{"compound": "Ta", "space_group": "Im3̄m", "system": "tensile axis ∥ [210], all other σ_ij = 0", "method": "DFT (r2SCAN)", "distance between the Ta-Ta neighbours that the load stretches most (at 0% tensile strain) [Å]": 3.303, "distance between the Ta-Ta neighbours that the load stretches most (at 1% tensile strain) [Å]": 3.331, "distance between the Ta-Ta neighbours that the load stretches most (at 2.5% tensile strain) [Å]": 3.374, "distance between the Ta-Ta neighbours that the load stretches most (at 5% tensile strain) [Å]": 3.446, "distance between the Ta-Ta neighbours that the load stretches most (at 7.5% tensile strain) [Å]": 3.519, "distance between the Ta-Ta neighbours that the load stretches most (at 10% tensile strain) [Å]": 3.595}